Task: estimate the r2SCAN result for tetragonal Na2InAlSe4 in I-4, tetragonal.
Answer: directional harmonic mean hole mass ⟨1/mh*⟩⁻¹ 0.639 mₑ